DFT results

## TiNbW4N6 (space group Pmm2), S substituting for N (site 1 of 4), 1 in 12
DFT (PBEsol) results
electronic DOS in a window of about ±0.4 eV centered on the Fermi energy: 0.426 states/eV per atom